DFT results

[DFT (r2SCAN)] KAsSe2 (Cc), S substituting for Se (site 2 of 4), 1 in 16: substitution energy E_sub = -0.07 eV